First-principles data

| Formula | Symmetry | System | Method | Result |
|---|---|---|---|---|
| Ta5Rh | P4/mmm | - | PBEsol | density of states N(E) averaged over approximately EF ± 0.2 eV 0.807 states/eV per atom; VRH shear modulus G 66.11 GPa; Young's modulus (Voigt–Reuss–Hill average) 180.6 GPa; elastic tensor component C11 290.6 GPa; elastic tensor component C12 215.6 GPa; elastic tensor component C13 175.7 GPa |
| rhombohedral nickel carbide | #167 | - | PBEsol | density of states N(E) averaged over approximately EF ± 0.2 eV 0.655 states/eV per atom |
| tetragonal Sc3Cu2Zn | #123 | - | LDA | lowest ω_opt(Γ) (< 0 if imaginary) 102.6 cm^-1 |
| ScInSb2S6 | R3m | +3% biaxial strain in the (0001) plane | GW (G0W0@PBEsol) | theoretical VBM–CBM gap 0.96 eV |